Calculated properties

AuCuSn2 (P-3m1), -3% uniaxial strain along [0001]
functional: PBEsol
mean transverse strain: 0.871 %

MAX-phase V₂GaN, -1% uniaxial strain along [0001]
functional: PBE
mean transverse strain: 0.380 %

W3MoO12 (P4), -2% uniaxial strain along [001]
functional: PBE
mean transverse strain: 0.352 %

B₂NP (P3m1, No. 156), +0.5% uniaxial strain along [1-100]
functional: PBEsol
mean transverse strain: -0.068 %

SnSi₅C₆ (P3m1, No. 156), -4.5% uniaxial strain along [0001]
functional: PBEsol
mean transverse strain: 0.643 %

hcp Y (P63/mmc), -1.5% uniaxial strain along [11-20]
functional: r²SCAN
mean transverse strain: 0.380 %

Mo2SeTe3 (P3m1), -2% uniaxial strain along [0001]
functional: rVV10
mean transverse strain: 0.212 %

WMoN₂ (P6₃/mmc, No. 194), -0.75% uniaxial strain along [0001]
functional: PBEsol
mean transverse strain: 0.201 %

CrFeGa2 (P4/mmm), +1.6% uniaxial strain along [110]
functional: PBE
mean transverse strain: -0.418 %

Hf₃V₂N₅ (R3̄m, No. 166), +2% uniaxial strain along [0001]
functional: PBE
mean transverse strain: -0.844 %

CdSiCS (P3m1, No. 156), -1.5% uniaxial strain along [0001]
functional: PBEsol
mean transverse strain: 0.349 %

YSc₄GaN₆ (P4mm, No. 99), +1% uniaxial strain along [001]
functional: PBEsol
mean transverse strain: -0.247 %

Li2CrF6 (P42/mnm), -0.5% uniaxial strain along [001]
functional: PBEsol
mean transverse strain: 0.113 %

LiSrGaP₂ (I4̄m2, No. 119), +2% uniaxial strain along [110]
functional: PBEsol
mean transverse strain: -0.534 %

CaFCl (P63/mmc), +0.75% uniaxial strain along [1-100]
functional: PBE
mean transverse strain: -0.302 %

hollandite KRu₄O₈, +0.5% uniaxial strain along [001]
functional: PBE
mean transverse strain: -0.164 %

In2AsP (P-4m2), -2% uniaxial strain along [001]
functional: PBE
mean transverse strain: 0.725 %

K4CdP2 (R-3m), +0.8% uniaxial strain along [11-20]
functional: r²SCAN
mean transverse strain: -0.180 %

Mn₃NiN (P4/mmm, No. 123), -0.5% uniaxial strain along [110]
functional: PBEsol
remark: doubtful
mean transverse strain: 0.140 %

CdZn4Se5 (I-4m2), -1% uniaxial strain along [001]
functional: PBE
mean transverse strain: 0.380 %

Hf₃CN₂ (P3̄m1, No. 164), +2% uniaxial strain along [0001]
functional: LDA
mean transverse strain: -0.524 %

BaFe₂S₄ (I4/m, No. 87), -1.5% uniaxial strain along [001]
functional: LDA
mean transverse strain: 0.287 %

hexagonal CrSi₂, +1.2% uniaxial strain along [0001]
functional: r²SCAN
mean transverse strain: -0.254 %

PdNi₃ (P4/mmm, No. 123), -3.6% uniaxial strain along [110]
functional: PBE
mean transverse strain: 1.479 %